Calculated properties

r²SCAN + Boltzmann transport with a constant mean free path run on Cs2Cu5Se4 [Cmcm], r2SCAN-relaxed structure, a < c < b (remark: not checked against measurements) finished: transverse ordinary magnetoresistance Δρ/ρ0 (three-axis mean, B × mean free path = 100 T·nm) = 2.9 %, transverse ordinary magnetoresistance Δρ/ρ0 (three-axis mean, B × mean free path = 1000 T·nm) = 69 %, orbital magnetoresistance with field parallel to current (average of three axes, B times mean free path = 100 T nm) = 1.3 %, orbital magnetoresistance with field parallel to current (average of three axes, B times mean free path = 1000 T nm) = 19 %
r²SCAN + Boltzmann transport with a constant mean free path run on Os3Sn7 [Im-3m], after r2SCAN structural relaxation (remark: not checked against measurements) finished: transverse ordinary magnetoresistance Δρ/ρ0 (three-axis mean, B × mean free path = 100 T·nm) = 5.5 %, transverse ordinary magnetoresistance Δρ/ρ0 (three-axis mean, B × mean free path = 1000 T·nm) = 130 %, orbital magnetoresistance with field parallel to current (average of three axes, B times mean free path = 100 T nm) = 3.5 %, orbital magnetoresistance with field parallel to current (average of three axes, B times mean free path = 1000 T nm) = 48 %
PBEsol + Boltzmann transport with a constant mean free path run on LuIrGe [Pnma], r2SCAN structure, axes b < a < c (remark: not checked against measurements) finished: transverse ordinary magnetoresistance Δρ/ρ0 (three-axis mean, B × mean free path = 100 T·nm) = 0.69 %, transverse ordinary magnetoresistance Δρ/ρ0 (three-axis mean, B × mean free path = 1000 T·nm) = 28 %, orbital magnetoresistance with field parallel to current (average of three axes, B times mean free path = 100 T nm) = 0.41 %, orbital magnetoresistance with field parallel to current (average of three axes, B times mean free path = 1000 T nm) = 12 %
LAK + Boltzmann transport with a constant mean free path run on face-centered cubic Ag, after r2SCAN structural relaxation (remark: not checked against measurements) finished: transverse ordinary magnetoresistance Δρ/ρ0 (three-axis mean, B × mean free path = 100 T·nm) = 0.042 %, transverse ordinary magnetoresistance Δρ/ρ0 (three-axis mean, B × mean free path = 1000 T·nm) = 2.1 %, orbital magnetoresistance with field parallel to current (average of three axes, B times mean free path = 100 T nm) = 0.082 %, orbital magnetoresistance with field parallel to current (average of three axes, B times mean free path = 1000 T nm) = 4.0 %
PBEsol + Boltzmann transport with a constant mean free path run on B2 LaMg [Pm-3m], r2SCAN structure (remark: not checked against measurements) finished: transverse ordinary magnetoresistance Δρ/ρ0 (three-axis mean, B × mean free path = 100 T·nm) = 0.56 %, transverse ordinary magnetoresistance Δρ/ρ0 (three-axis mean, B × mean free path = 1000 T·nm) = 13 %, orbital magnetoresistance with field parallel to current (average of three axes, B times mean free path = 100 T nm) = 0.36 %, orbital magnetoresistance with field parallel to current (average of three axes, B times mean free path = 1000 T nm) = 9.3 %
LAK + Boltzmann transport with a constant mean free path run on alpha-ThSi2-type LaSi2, after r2SCAN structural relaxation (remark: not checked against measurements) finished: transverse ordinary magnetoresistance Δρ/ρ0 (three-axis mean, B × mean free path = 100 T·nm) = 2.0 %, transverse ordinary magnetoresistance Δρ/ρ0 (three-axis mean, B × mean free path = 1000 T·nm) = 38 %, orbital magnetoresistance with field parallel to current (average of three axes, B times mean free path = 100 T nm) = 1.2 %, orbital magnetoresistance with field parallel to current (average of three axes, B times mean free path = 1000 T nm) = 24 %
LAK + Boltzmann transport with a constant mean free path run on La4CoCd [F-43m], after r2SCAN structural relaxation (remark: not checked against measurements) finished: transverse ordinary magnetoresistance Δρ/ρ0 (three-axis mean, B × mean free path = 100 T·nm) = 3.7 %, transverse ordinary magnetoresistance Δρ/ρ0 (three-axis mean, B × mean free path = 1000 T·nm) = 90 %, orbital magnetoresistance with field parallel to current (average of three axes, B times mean free path = 100 T nm) = 1.3 %, orbital magnetoresistance with field parallel to current (average of three axes, B times mean free path = 1000 T nm) = 16 %
HSE06 + Boltzmann transport with a constant mean free path run on LaAl [Cmcm], r2SCAN-relaxed structure, c < b < a (remark: not checked against measurements) finished: transverse ordinary magnetoresistance Δρ/ρ0 (three-axis mean, B × mean free path = 100 T·nm) = 6.8 %, transverse ordinary magnetoresistance Δρ/ρ0 (three-axis mean, B × mean free path = 1000 T·nm) = 140 %, orbital magnetoresistance with field parallel to current (average of three axes, B times mean free path = 100 T nm) = 2.2 %, orbital magnetoresistance with field parallel to current (average of three axes, B times mean free path = 1000 T nm) = 24 %
HSE06 + Boltzmann transport with a constant mean free path run on PdSn3 [Cmce], r2SCAN-relaxed structure, b < c < a (remark: not checked against measurements) finished: transverse ordinary magnetoresistance Δρ/ρ0 (three-axis mean, B × mean free path = 100 T·nm) = 5.0 %, transverse ordinary magnetoresistance Δρ/ρ0 (three-axis mean, B × mean free path = 1000 T·nm) = 85 %, orbital magnetoresistance with field parallel to current (average of three axes, B times mean free path = 100 T nm) = 2.6 %, orbital magnetoresistance with field parallel to current (average of three axes, B times mean free path = 1000 T nm) = 30 %
r²SCAN + SOC + Boltzmann transport with a constant mean free path run on Mg3Pd [P63/mmc], r2SCAN structure (remark: not checked against measurements) finished: transverse ordinary magnetoresistance Δρ/ρ0 (three-axis mean, B × mean free path = 100 T·nm) = 3.3 %, transverse ordinary magnetoresistance Δρ/ρ0 (three-axis mean, B × mean free path = 1000 T·nm) = 64 %, orbital magnetoresistance with field parallel to current (average of three axes, B times mean free path = 100 T nm) = 1.3 %, orbital magnetoresistance with field parallel to current (average of three axes, B times mean free path = 1000 T nm) = 21 %
LAK + Boltzmann transport with a constant mean free path run on LaIr3 [R-3m], after r2SCAN structural relaxation (remark: not checked against measurements) finished: transverse ordinary magnetoresistance Δρ/ρ0 (three-axis mean, B × mean free path = 100 T·nm) = 3.6 %, transverse ordinary magnetoresistance Δρ/ρ0 (three-axis mean, B × mean free path = 1000 T·nm) = 80 %, orbital magnetoresistance with field parallel to current (average of three axes, B times mean free path = 100 T nm) = 1.8 %, orbital magnetoresistance with field parallel to current (average of three axes, B times mean free path = 1000 T nm) = 30 %
HSE06 + Boltzmann transport with a constant mean free path run on HfSb [P2_13], after r2SCAN structural relaxation (remark: not checked against measurements) finished: transverse ordinary magnetoresistance Δρ/ρ0 (three-axis mean, B × mean free path = 100 T·nm) = 0.79 %, transverse ordinary magnetoresistance Δρ/ρ0 (three-axis mean, B × mean free path = 1000 T·nm) = 26 %, orbital magnetoresistance with field parallel to current (average of three axes, B times mean free path = 100 T nm) = 0.21 %, orbital magnetoresistance with field parallel to current (average of three axes, B times mean free path = 1000 T nm) = 5.3 %
HSE06 + Boltzmann transport with a constant mean free path run on HfPdSi [Pnma], r2SCAN structure, axes b < a < c (remark: not checked against measurements; its Fermi surface is small, so slight doping could change this greatly) finished: transverse ordinary magnetoresistance Δρ/ρ0 (three-axis mean, B × mean free path = 100 T·nm) = 6.8 %, transverse ordinary magnetoresistance Δρ/ρ0 (three-axis mean, B × mean free path = 1000 T·nm) = 210 %, orbital magnetoresistance with field parallel to current (average of three axes, B times mean free path = 100 T nm) = 1.2 %, orbital magnetoresistance with field parallel to current (average of three axes, B times mean free path = 1000 T nm) = 15 %
LAK + Boltzmann transport with a constant mean free path run on InNbS2 [P-6m2], after r2SCAN structural relaxation (remark: not checked against measurements) finished: transverse ordinary magnetoresistance Δρ/ρ0 (three-axis mean, B × mean free path = 100 T·nm) = 1.3 %, transverse ordinary magnetoresistance Δρ/ρ0 (three-axis mean, B × mean free path = 1000 T·nm) = 39 %, orbital magnetoresistance with field parallel to current (average of three axes, B times mean free path = 100 T nm) = 0.40 %, orbital magnetoresistance with field parallel to current (average of three axes, B times mean free path = 1000 T nm) = 8.0 %
r²SCAN + SOC + Boltzmann transport with a constant mean free path run on Nb6Zn7 [R-3m], after r2SCAN structural relaxation (remark: not checked against measurements) finished: transverse ordinary magnetoresistance Δρ/ρ0 (three-axis mean, B × mean free path = 100 T·nm) = 5.0 %, transverse ordinary magnetoresistance Δρ/ρ0 (three-axis mean, B × mean free path = 1000 T·nm) = 130 %, orbital magnetoresistance with field parallel to current (average of three axes, B times mean free path = 100 T nm) = 2.3 %, orbital magnetoresistance with field parallel to current (average of three axes, B times mean free path = 1000 T nm) = 35 %
PBEsol + Boltzmann transport with a constant mean free path run on SrRh2P2 [I4/mmm], after r2SCAN structural relaxation (remark: not checked against measurements) finished: transverse ordinary magnetoresistance Δρ/ρ0 (three-axis mean, B × mean free path = 100 T·nm) = 0.88 %, transverse ordinary magnetoresistance Δρ/ρ0 (three-axis mean, B × mean free path = 1000 T·nm) = 32 %, orbital magnetoresistance with field parallel to current (average of three axes, B times mean free path = 100 T nm) = 0.28 %, orbital magnetoresistance with field parallel to current (average of three axes, B times mean free path = 1000 T nm) = 9.0 %
HSE06 + Boltzmann transport with a constant mean free path run on Ca2Ag7 [Cmcm], structure optimized with r2SCAN, axes chosen so that c > a > b (remark: not checked against measurements) finished: transverse ordinary magnetoresistance Δρ/ρ0 (three-axis mean, B × mean free path = 100 T·nm) = 6.8 %, transverse ordinary magnetoresistance Δρ/ρ0 (three-axis mean, B × mean free path = 1000 T·nm) = 100 %, orbital magnetoresistance with field parallel to current (average of three axes, B times mean free path = 100 T nm) = 3.2 %, orbital magnetoresistance with field parallel to current (average of three axes, B times mean free path = 1000 T nm) = 39 %
HSE06 + Boltzmann transport with a constant mean free path run on SrNi2Al9 [P6/mmm], after r2SCAN structural relaxation (remark: not checked against measurements) finished: transverse ordinary magnetoresistance Δρ/ρ0 (three-axis mean, B × mean free path = 100 T·nm) = 1.8 %, transverse ordinary magnetoresistance Δρ/ρ0 (three-axis mean, B × mean free path = 1000 T·nm) = 55 %, orbital magnetoresistance with field parallel to current (average of three axes, B times mean free path = 100 T nm) = 0.67 %, orbital magnetoresistance with field parallel to current (average of three axes, B times mean free path = 1000 T nm) = 15 %
PBEsol + Boltzmann transport with a constant mean free path run on Y5Ge4 [Cmce], r2SCAN-relaxed structure, b < c < a (remark: not checked against measurements) finished: transverse ordinary magnetoresistance Δρ/ρ0 (three-axis mean, B × mean free path = 100 T·nm) = 2.6 %, transverse ordinary magnetoresistance Δρ/ρ0 (three-axis mean, B × mean free path = 1000 T·nm) = 63 %, orbital magnetoresistance with field parallel to current (average of three axes, B times mean free path = 100 T nm) = 0.86 %, orbital magnetoresistance with field parallel to current (average of three axes, B times mean free path = 1000 T nm) = 15 %
HSE06 + Boltzmann transport with a constant mean free path run on TiSnSb [Fddd], structure optimized with r2SCAN, axes chosen so that c > b > a (remark: not checked against measurements) finished: transverse ordinary magnetoresistance Δρ/ρ0 (three-axis mean, B × mean free path = 100 T·nm) = 2.0 %, transverse ordinary magnetoresistance Δρ/ρ0 (three-axis mean, B × mean free path = 1000 T·nm) = 54 %, orbital magnetoresistance with field parallel to current (average of three axes, B times mean free path = 100 T nm) = 0.86 %, orbital magnetoresistance with field parallel to current (average of three axes, B times mean free path = 1000 T nm) = 15 %
r²SCAN + SOC + Boltzmann transport with a constant mean free path run on NbRhSi [Pnma], r2SCAN structure, axes b < a < c (remark: not checked against measurements) finished: transverse ordinary magnetoresistance Δρ/ρ0 (three-axis mean, B × mean free path = 100 T·nm) = 2.7 %, transverse ordinary magnetoresistance Δρ/ρ0 (three-axis mean, B × mean free path = 1000 T·nm) = 99 %, orbital magnetoresistance with field parallel to current (average of three axes, B times mean free path = 100 T nm) = 1.1 %, orbital magnetoresistance with field parallel to current (average of three axes, B times mean free path = 1000 T nm) = 24 %
PBEsol + Boltzmann transport with a constant mean free path run on HgTl [Pm-3m], after r2SCAN structural relaxation (remark: not checked against measurements) finished: transverse ordinary magnetoresistance Δρ/ρ0 (three-axis mean, B × mean free path = 100 T·nm) = 0.39 %, transverse ordinary magnetoresistance Δρ/ρ0 (three-axis mean, B × mean free path = 1000 T·nm) = 13 %, orbital magnetoresistance with field parallel to current (average of three axes, B times mean free path = 100 T nm) = 0.15 %, orbital magnetoresistance with field parallel to current (average of three axes, B times mean free path = 1000 T nm) = 4.6 %
r²SCAN + SOC + Boltzmann transport with a constant mean free path run on Ni5Ga3 [Cmmm], r2SCAN structure, axes c < a < b (remark: not checked against measurements) finished: transverse ordinary magnetoresistance Δρ/ρ0 (three-axis mean, B × mean free path = 100 T·nm) = 1.2 %, transverse ordinary magnetoresistance Δρ/ρ0 (three-axis mean, B × mean free path = 1000 T·nm) = 29 %, orbital magnetoresistance with field parallel to current (average of three axes, B times mean free path = 100 T nm) = 0.46 %, orbital magnetoresistance with field parallel to current (average of three axes, B times mean free path = 1000 T nm) = 12 %
LAK + Boltzmann transport with a constant mean free path run on La7Ir3 [P6_3mc], after r2SCAN structural relaxation (remark: not checked against measurements) finished: transverse ordinary magnetoresistance Δρ/ρ0 (three-axis mean, B × mean free path = 100 T·nm) = 6.9 %, transverse ordinary magnetoresistance Δρ/ρ0 (three-axis mean, B × mean free path = 1000 T·nm) = 160 %, orbital magnetoresistance with field parallel to current (average of three axes, B times mean free path = 100 T nm) = 2.5 %, orbital magnetoresistance with field parallel to current (average of three axes, B times mean free path = 1000 T nm) = 33 %
r²SCAN + Boltzmann transport with a constant mean free path run on Ti2GaC MAX phase [P63/mmc], r2SCAN structure (remark: not checked against measurements) finished: transverse ordinary magnetoresistance Δρ/ρ0 (three-axis mean, B × mean free path = 100 T·nm) = 2.1 %, transverse ordinary magnetoresistance Δρ/ρ0 (three-axis mean, B × mean free path = 1000 T·nm) = 60 %, orbital magnetoresistance with field parallel to current (average of three axes, B times mean free path = 100 T nm) = 0.54 %, orbital magnetoresistance with field parallel to current (average of three axes, B times mean free path = 1000 T nm) = 9.6 %
r²SCAN + Boltzmann transport with a constant mean free path run on rock-salt ScSb, after r2SCAN structural relaxation (remark: not checked against measurements; without dispersion, so weakly bound layers or chains may lie too far apart) finished: transverse ordinary magnetoresistance Δρ/ρ0 (three-axis mean, B × mean free path = 100 T·nm) = 1.2 %, transverse ordinary magnetoresistance Δρ/ρ0 (three-axis mean, B × mean free path = 1000 T·nm) = 72 %, orbital magnetoresistance with field parallel to current (average of three axes, B times mean free path = 100 T nm) = 0.097 %, orbital magnetoresistance with field parallel to current (average of three axes, B times mean free path = 1000 T nm) = 1.7 %
r²SCAN + Boltzmann transport with a constant mean free path run on LiYCu2P2 [P-3m1], after r2SCAN structural relaxation (remark: not checked against measurements) finished: transverse ordinary magnetoresistance Δρ/ρ0 (three-axis mean, B × mean free path = 100 T·nm) = 2.2 %, transverse ordinary magnetoresistance Δρ/ρ0 (three-axis mean, B × mean free path = 1000 T·nm) = 110 %, orbital magnetoresistance with field parallel to current (average of three axes, B times mean free path = 100 T nm) = 0.84 %, orbital magnetoresistance with field parallel to current (average of three axes, B times mean free path = 1000 T nm) = 26 %
r²SCAN + Boltzmann transport with a constant mean free path run on β-MgPd3, after r2SCAN structural relaxation (remark: not checked against measurements) finished: transverse ordinary magnetoresistance Δρ/ρ0 (three-axis mean, B × mean free path = 100 T·nm) = 2.0 %, transverse ordinary magnetoresistance Δρ/ρ0 (three-axis mean, B × mean free path = 1000 T·nm) = 45 %, orbital magnetoresistance with field parallel to current (average of three axes, B times mean free path = 100 T nm) = 0.62 %, orbital magnetoresistance with field parallel to current (average of three axes, B times mean free path = 1000 T nm) = 11 %
r²SCAN + SOC + Boltzmann transport with a constant mean free path run on RuB2 [Pmmn], r2SCAN structure, axes a < c < b (remark: not checked against measurements) finished: transverse ordinary magnetoresistance Δρ/ρ0 (three-axis mean, B × mean free path = 100 T·nm) = 0.56 %, transverse ordinary magnetoresistance Δρ/ρ0 (three-axis mean, B × mean free path = 1000 T·nm) = 24 %, orbital magnetoresistance with field parallel to current (average of three axes, B times mean free path = 100 T nm) = 0.12 %, orbital magnetoresistance with field parallel to current (average of three axes, B times mean free path = 1000 T nm) = 4.1 %
r²SCAN + SOC + Boltzmann transport with a constant mean free path run on Pd2Al [Pnma], structure optimized with r2SCAN, axes chosen so that c > a > b (remark: not checked against measurements) finished: transverse ordinary magnetoresistance Δρ/ρ0 (three-axis mean, B × mean free path = 100 T·nm) = 2.2 %, transverse ordinary magnetoresistance Δρ/ρ0 (three-axis mean, B × mean free path = 1000 T·nm) = 52 %, orbital magnetoresistance with field parallel to current (average of three axes, B times mean free path = 100 T nm) = 1.1 %, orbital magnetoresistance with field parallel to current (average of three axes, B times mean free path = 1000 T nm) = 22 %
LAK + Boltzmann transport with a constant mean free path run on antiperovskite Ti3InC, after r2SCAN structural relaxation (remark: not checked against measurements) finished: transverse ordinary magnetoresistance Δρ/ρ0 (three-axis mean, B × mean free path = 100 T·nm) = 0.21 %, transverse ordinary magnetoresistance Δρ/ρ0 (three-axis mean, B × mean free path = 1000 T·nm) = 15 %, orbital magnetoresistance with field parallel to current (average of three axes, B times mean free path = 100 T nm) = 0.020 %, orbital magnetoresistance with field parallel to current (average of three axes, B times mean free path = 1000 T nm) = 0.84 %
LAK + Boltzmann transport with a constant mean free path run on tetragonal WSi2, after r2SCAN structural relaxation (remark: not checked against measurements) finished: transverse ordinary magnetoresistance Δρ/ρ0 (three-axis mean, B × mean free path = 100 T·nm) = 0.40 %, transverse ordinary magnetoresistance Δρ/ρ0 (three-axis mean, B × mean free path = 1000 T·nm) = 27 %, orbital magnetoresistance with field parallel to current (average of three axes, B times mean free path = 100 T nm) = 0.012 %, orbital magnetoresistance with field parallel to current (average of three axes, B times mean free path = 1000 T nm) = 0.51 %